Computed values

According to PBE, tetragonal TiSi2C3 (I-4m2, #119) (remark: doubtful) has a static k value of 16.

At the PBEsol level, rhombohedral InAlMgO4 (R3m, #160) shows a static k value of 9.

Measurements on MgO (NaCl type, Fm-3m) at ambient pressure find a static permittivity of 10 (at 1 MHz). According to PBEsol, wurtzite MgO (pressurized to 6 GPa) has a static k value of 7.

At the PBE level, Y2ScAlN4 (R-3m) shows a static k value of 53.

According to PBEsol, rhombohedral NaHF2 (R-3m, #166) (uniaxial strain ∥ [0001]: -1.2%) has a static k value of 4.

At the r2SCAN level, zinc-blende GeC (F-43m) shows a static k value of 11.

According to PBEsol, orthorhombic SrZnF4 (Cmc21, #36) has a static k value of 12.

At the PBE level, orthorhombic CdZnSeS (Pmm2, #25) ((001)-plane biaxial strain: -2%) (remark: doubtful) shows a static k value of 11.

At the PBE level, monoclinic CdZn3S3Se (Cm, #8) shows a static k value of 10.

When unstrained KF (NaCl type, Fm-3m) is measured, the static permittivity is 5.5 (infrared reflectivity oscillator fit). At the r²SCAN+D3(BJ)-ATM level, KF (Fm-3m) (+2% uniaxial strain along [001]) shows a static k value of 6.

As measured, unstrained MgTe (β, wurtzite, P63mc) has a static permittivity of 6.1. At the PBE level, wurtzite MgTe ((10-10)-plane biaxial strain: -3%) shows a static k value of 8.

At the PBEsol level, monoclinic TiGe2O6 (C2, #5) (lattice fixed to that of TiSi2O6) shows a static k value of 7.

In the lab, KCl (Fm-3m) shows a static permittivity of 4.86 (300 K). At the LDA level, rock-salt KCl shows a static k value of 5.

According to PBE+D3(BJ), tetragonal LuScO2Cl2 (P4mm, #99) has a static k value of 39.

According to PBEsol, tetragonal BaAgTeF (P4/nmm, #129) has a static k value of 14.

At the PBEsol level, cubic ordered Ge0.5Si2.5N4 (F-43m, #216) shows a static k value of 12.

According to PBEsol, orthorhombic Zn3S2Se (Imm2, #44) ((010)-plane biaxial strain: -2%) has a static k value of 9.

At the PBEsol level, trigonal Mg4SnSiO8 (P3m1, #156) (lattice fixed to that of Mg4GeSiO8) shows a static k value of 9.

Measurements on unstrained SiO2 (amorphous, quartz glass) find a static permittivity of 3.8. According to PBEsol, rutile-type SiO2 ([110], [001] shear strain component = +1.5%) (remark: doubtful: differences from other cells or methods may come from unequal k-meshes, smearings or other settings) has a static k value of 11.

According to PBEsol, Ba2HfZrO6 (P4/mmm) (at 1.5 GPa) has a static k value of 51.

At the PBE level, half-Heusler HfNiSi (ε_biax = -2.25% in the (001) plane, all other strains zero) (remark: doubtful) shows a static k value of 24.

According to PBEsol, cubic ordered Mg0.75Zn0.25O (Pm-3m, #221) has a static k value of 13.

According to PBE+D3(BJ), trigonal SnPtS4 (P3m1, #156) has a static k value of 15.

At the PBEsol level, rhombohedral InAlO3 (R32, #155) shows a static k value of 13.